1. Pb3Ge3Si2 (space group No. 25): LAK (remark: doubtful: it includes the strain energy of another functional's geometry) ΔEf 0.32 eV atom⁻¹
2. Cs2Rb2HFBr2 (space group No. 10): r2SCAN+D3(BJ) (remark: doubtful: it includes the strain energy of another functional's geometry) ΔEf -1.83 eV atom⁻¹
3. ordered SrS0.8Se0.2 (space group No. 12): MS0 (remark: doubtful: it includes the strain energy of another functional's geometry) ΔEf -2.33 eV atom⁻¹
4. YRhAl5 (space group No. 123): GGA-PBEsol ΔEf -0.63 eV atom⁻¹